{"formula": "Ti2HgO", "sg": "P-3m1", "xc": "DFT (r2SCAN)", "incompressibility [GPa]": 144}
{"formula": "PbCo7F16", "sg": "C2", "xc": "r²SCAN+U", "shear modulus [GPa]": 25, "elastic modulus (E) [GPa]": 69}
{"formula": "(001) Au3 Cu6 Si1 surface", "sg": "C2/m", "case": "slab: large", "xc": "the study of adsorption in BEEF-vdW (on RPBE's structures)", "standard deviation of the hydrogen adsorption energy over the BEEF-vdW ensemble [eV]": 0.12, "standard deviation of the oxygen adsorption energy over the BEEF-vdW ensemble [eV]": 0.26, "Bayesian error estimate (BEEF-vdW) for the difference in hydrogen and oxygen adsorption energies [eV]": 0.19}
{"formula": "TaRu3C", "sg": "Pm-3m", "case": "compare: mixture", "xc": "RPBE", "V0 (RPBE) [A^3/atom]": 13.44, "formation energy computed using the RPBE functional [eV/atom]": -0.069}
{"formula": "Ac1 Ba4 In2 O10 Sn1", "sg": "P4/mmm", "xc": "DFT (r2SCAN)", "volume per atom [A^3/atom]": 17.0}
{"formula": "PtSi2", "sg": "Pnnm", "xc": "DFT (r2SCAN)", "theoretical VBM–CBM gap [eV]": 0.00}
{"formula": "Be18 Hf18 Te18 Ti1", "sg": "Pmm2", "xc": "r²SCAN+rVV10", "highest magnetic moment on any atom [μ_B]": 1.36, "magnetization [T]": 0.00, "magnitude of the spin polarisation of the Fermi-level density of states [%]": 0.00, "min(E_non-FM) − EFM [meV per magnetic atom]": -17}
{"formula": "(01-15) Au1 Cs2 H2 surface", "sg": "R-3m", "xc": "r²SCAN+rVV10", "remark": "perhaps lowered by a distortion", "surface energy γ [J m-2]": 0.09}
{"formula": "K3RhHfSb3F24", "sg": "Pmm2", "case": "(102) surface", "xc": "DFT (r2SCAN)", "remark": "may be polar", "surface energy γ [J m-2]": 0.17}
{"formula": "Mg2 Ru1", "sg": "P-62m", "xc": "DFT (r2SCAN)", "ρ [g/cm³]": 5.10, "crystal binding energy relative to isolated atoms [eV/atom]": 3.13, "DOS at the Fermi level [per eV per atom]": 0.619}
{"formula": "(11-23) Nb1 Re5 Ta4 surface", "sg": "R-3m", "xc": "DFT (r2SCAN)", "WF [eV]": 4.31}
{"formula": "As2 Au1 Ca2", "sg": "P-6m2", "case": "neutral vacant calcium site, Ca-rich", "xc": "DFT (r2SCAN)", "formation energy [eV]": 0.41}
{"formula": "Cu15 Se8", "sg": "P21", "case": "element: Cu, temperature: 600, vacancies: 0", "xc": "PET-MAD corrected by r²SCAN, by classical dynamics", "log Cu tracer diffusivity (or upper bound) in the defect-free crystal at 600 K [log₁₀ of cm²/s]": -5.05, "Cu diffusion activation energy Ea (pristine crystal, MD with a DFT-corrected MLIP) [eV]": 0.20}
{"formula": "lead monosulfide", "sg": "Cmcm", "xc": "optB86b-vdW", "net spin moment [μ_B/atom]": 0.00}
{"formula": "SrLaHfIrO6", "sg": "Pc", "xc": "DFT (r2SCAN)", "formation energy [eV/atom]": -2.92}
{"formula": "Na13 Se20 Ta3 W2", "sg": "Cc", "xc": "r²SCAN+rVV10", "ρ [g/cm³]": 4.50, "decomposition energy ΔEd (compound minus competing phases) [meV atom⁻¹]": 38, "crystal binding energy relative to isolated atoms [eV/atom]": 3.91}
{"formula": "Cu31 S16", "sg": "P1", "xc": "DFT (r2SCAN)", "incompressibility [GPa]": 96}
{"formula": "CsTa3MoSi8N16", "sg": "Pmm2", "case": "(010) surface", "xc": "learned potential, on a structure that it relaxed and DFT didn't", "ΔE_O* (MLFF energy and relaxation, not DFT-relaxed) [eV]": 3.40}
{"formula": "SO2", "sg": "Aea2", "xc": "DFT (r2SCAN)", "shear modulus [GPa]": 5, "elastic modulus (E) [GPa]": 12}
{"formula": "zinc-blende germanium carbide", "sg": "F-43m", "xc": "r²SCAN+rVV10", "volume per atom [A^3/atom]": 11.8}
{"formula": "Se1 Ta2", "sg": "C2/m", "xc": "DFT (r2SCAN)", "formation energy [eV/atom]": -0.49}
{"formula": "Ti8Nb3SbO26", "sg": "P2/m", "case": "(001) surface, on: cation", "xc": "DFT (r2SCAN)", "adsorption energy for NH3 bound to a cationic metal or metalloid centre [eV]": -1.14}
{"formula": "Ba3Nd2Ag2O5Te2", "sg": "Cmc21", "xc": "DFT (r2SCAN)", "static dielectric constant ε0": 22.1}
{"formula": "Co2 Ga4 O9", "sg": "C2/m", "xc": "r²SCAN+U", "ρ [g/cm³]": 5.98}